the surface reaction SiICH3* → CH3* + SiI* on C54 TiSi2(131) (Si/Ti termination, a < b < c setting) was studied in r2SCAN+rVV10//rev-vdW-DF2 (remark: the same calculation in rev-vdW-DF2 missed its lab check), where its forward barrier E_a,fwd, referenced to the adsorbed reactant equals 1.47 eV. a freestanding (101)-oriented nonpolar Pbcn ZrO2 thin film with a thickness of 5 cation layers (5.0 x 5.6 x 5.2 Å reference cell for hkl, uncovered surfaces) was studied in one-shot HSE06 on r2SCAN+rVV10 orbitals and geometries (remark: not checked against measurements; the Pbcn crystal isn't quite a minimum; it may have no barrier to the lower form; only metastable; the k-mesh can miss a band edge), where its electron affinity (EA) from the bulk conduction band minimum, higher-vacuum-level face equals 1.02 eV and its χ (bulk CBM, lower-E_vac side) equals 0.65 eV.